First-principles data

We ran transition-state theory on r2SCAN+rVV10 (no better than guessing on published processes) on the initial uptake of PH3 with no inhibitor on bare Si(100) in the p(2×2) buckled-dimer reconstruction relative to OH-terminated amorphous Al2O3 (7.2 groups/nm²) (partial pressure of the precursor: 10 Pa) (remark: this method missed its lab check on sticking probabilities; first steps on ideal surfaces, not a film's selectivity; one patch of a glass that a learned potential made; the limits are for a further step that takes 1 s or no time; the slab has a lower form; this approach missed its lab check on selectivity; uptake on bare Si may be too low) and found that its lower limit of log10 of the uptake rate on bare Si over that on Al2O3 (400 °C) is 8.9, its lower limit of log10 of the uptake rate on bare Si over that on Al2O3 (500 °C) is 6.4, its lower limit of log10 of the uptake rate on bare Si over that on Al2O3 (600 °C) is 4.1, its upper limit of log10 of the uptake rate on bare Si over that on Al2O3 (400 °C) is 17.2, its upper limit of log10 of the uptake rate on bare Si over that on Al2O3 (500 °C) is 16.0 and its upper limit of log10 of the uptake rate on bare Si over that on Al2O3 (600 °C) is 14.5.
We ran HSE06 on near-interface oxygen vacancy in a-Al2O3/a-SiO2 (3.1 Å from interface 1 in a-SiO2, coordinated by 2 Si) (remark: one site in one model) and found that its net spin moment (charge state 0) is 0.00 μB and its shortest distance across the vacancy, Si-Si (charge state 0) is 2.37 Å.
We ran PBEsol on rescaled r2SCAN geometries on H bound to the Zr vacancy in zirconium nitride (ZrN) (Fm-3m) (remark: not checked against measurements) and found that its log10 of the vacancies per host atom needed to trap half of the H (100 °C) is -12.7, its log10 of the vacancies per host atom needed to trap half of the H (400 °C) is -7.5 and its log10 of the vacancies per host atom needed to trap half of the H (800 °C) is -5.1.
We ran r2SCAN on Si substituting for Co at the coincidence interface of Si-terminated CoSi2(111) with N-terminated WC-type TaN(0001) (most stable site, one antisite atom per 0.86 nm², matched at 7:12 surface cells, rotated by 10.9°, TaN strained by -2.2% and -2.2%) (remark: an idealized interface, with no sites tried inside the TaN; a lower structure may exist; the clean interface may be only metastable) and found that its shortest Si-N distance from the antisite atom is 1.81 Å, its shortest Si-Si distance from the antisite atom is 2.42 Å, its Bader charge of the Si antisite atom is 1.23 e, its Hirshfeld magnetic moment of the Si antisite atom is 0.00 μB and its Voronoi volume of the Si antisite atom is 11.2 Å³.
We ran r2SCAN+rVV10 on a free-standing (100) film of 2 cation layers cut from polar orthorhombic (Pca21) ZrO2 (polar axis c, with 2 H2O taken up on each face per 26 Å² cell) (remark: this method missed its lab check) and found that its surface energy (mean of both faces, relative to the crystal and free H2O at 0 K) is -0.1 J/m2.
We ran rev-vdW-DF2 on Al(C2H5)2Cp adsorbed on Al/Rh-terminated RhAl(110) and found that its shortest bond from adsorbate Al to surface Rh is 2.50 Å, its shortest bond from adsorbate Al to surface Al is 2.61 Å, its shortest bond from adsorbate C to surface Rh is 2.25 Å, its shortest bond from adsorbate C to surface Al is 2.29 Å, its longest Al-C bond length within the adsorbate is 2.27 Å and its longest C-C bond length within the adsorbate is 1.53 Å.
When tetragonal (P42/nmc) Hf0.5Zr0.5O2 with La on 6.25% of the cation sites and compensating vacancies on 1.56% of the O sites (clamped to the polar phase's (001) plane at -2% biaxial strain, in its own lowest orientation, one quasi-random Hf15Zr15La2O63 cell) is calculated with r2SCAN+rVV10, the density is 8.352 g/cm³ and the effective polar phonon frequency is 203 cm-1.
We ran ωB97M-V//r2SCAN+rVV10 with a CCSD(T) cluster correction on the reaction Ge2H6(g) + H* → GeH3* + GeH4(g) (exchange with a surface group; the molecule's Ge atom gives one of its own H atoms to the leaving group, and takes the surface's) at a surface Ge atom next to Si on hydrogen-terminated Si(001)-2×1 surface (surface supercell of 2.36 nm²) (remark: not checked against measurements) and found that its adsorption energy before reaction (negative if bound) is -0.48 eV, its reaction energy (from the separated reactants to the separated products) is -0.32 eV, its reaction energy (from the separated reactants to the adsorbed products, before desorption) is -0.61 eV and its desorption energy of the gaseous product is 0.28 eV.